Computed values

We ran PBEsol on HSE06 geometries on a Mg-for-Zr substitution complexed with a Nb-for-Zr substitution in m-zirconium oxide (charge -2, spin 1/2, about C1 symmetry, nucleus: O with 3 Zr at 2.13 to 2.27 Å and 1 Nb at 2.19 Å, 2.19 Å from the atom with the most spin) and found that its isotropic ¹⁷O hyperfine constant A<sub>iso</sub> is 1.30 MHz, its anisotropic part b of the ¹⁷O hyperfine interaction (A∥ = a<sub>iso</sub> + 2b) is -2.98 MHz and its spin density integrated over the atom's Voronoi cell is 0.031 electrons.
When Nb on Hf's site next to Y on Hf's site in monoclinic HfO2 (space group P21/c) (charge +1, spin 1/2, about C1 symmetry, nucleus: O with 1 Nb at 1.88 Å, 1 Hf at 2.20 Å and 1 Y at 2.23 Å, 2.88 Å from the atom with the most spin) is calculated with PBEsol on HSE06 geometries, the isotropic ¹⁷O hyperfine constant A<sub>iso</sub> is -2.58 MHz, the anisotropic part b of the ¹⁷O hyperfine interaction (A∥ = a<sub>iso</sub> + 2b) is -4.75 MHz, the nuclear quadrupole coupling constant of ¹⁷O is -0.42 MHz and the spin density integrated over the atom's Voronoi cell is 0.029 electrons.